Calculated properties

Ba2Nb5V3O11N (Amm2, no. 38)
functional: r2SCAN
density: 6.62 g/cm^3
formation energy ΔEcp relative to the most competing phases: 49 meV per atom
crystal binding energy relative to isolated atoms: 6.47 eV per atom
DOS at the Fermi level: 0.26 per eV per atom

K4MgP14 (C2/c, no. 15), without spin polarization
functional: r2SCAN
density: 1.97 g/cm^3
crystal binding energy relative to isolated atoms: 3.21 eV per atom

ScZr2N3 (P6_3mc, no. 186)
functional: r2SCAN
density: 6.30 g/cm^3
formation energy ΔEcp relative to the most competing phases: 5 meV per atom
crystal binding energy relative to isolated atoms: 7.01 eV per atom
DOS at the Fermi level: 0.13 per eV per atom

PbSeO3 (R3m, no. 160)
functional: r2SCAN+rVV10
density: 6.77 g/cm^3
formation energy ΔEcp relative to the most competing phases: 44 meV per atom
crystal binding energy relative to isolated atoms: 3.99 eV per atom
experimental value: PbSeO3 (monoclinic, P21/m): density 7 g/cm³ (298 K)

GeSbTe3 (R3m, no. 160)
functional: vdW-DF-cx
density: 6.59 g/cm^3
formation energy ΔEcp relative to the most competing phases: 23 meV per atom
DOS at the Fermi level: 0.57 per eV per atom

In8Hf2O15 (C2/c)
functional: r2SCAN
density: 7.70 g/cm^3
formation energy ΔEcp relative to the most competing phases: 136 meV per atom
crystal binding energy relative to isolated atoms: 5.12 eV per atom
DOS at the Fermi level: 0.11 per eV per atom

ZnCoAlO4 (P4_122, no. 91)
functional: r2SCAN+U
density: 5.44 g/cm^3
formation energy ΔEcp relative to the most competing phases: -2 meV per atom

LaB2N3 (P2_1, no. 4)
functional: r2SCAN
density: 4.54 g/cm^3
formation energy ΔEcp relative to the most competing phases: 71 meV per atom
crystal binding energy relative to isolated atoms: 6.55 eV per atom